Simulation summary

| crystal | symmetry | theory | remark | result |
|---|---|---|---|---|
| Ba4 Co1 Cu1 Si6 | Fmm2 | SevenNet-0 (machine-learned potential) | - | energy of formation -0.45 eV/atom |
| Cs1 Te5 U1 Zr1 | Pmma | TM | doubtful | net moment 0.23 μB/atom |
| Cd1 Mg1 S2 | P4/mmm | r2SCAN | - | shear modulus (Hill average) 45.55 GPa; Young's modulus (Hill average) 115.2 GPa; elastic constant C11 143.3 GPa; elastic constant C12 50.07 GPa; elastic constant C13 51.44 GPa |
| Ga2 W1 Zn1 | I-4m2 | r2SCAN | - | energy of formation 0.03 eV/atom |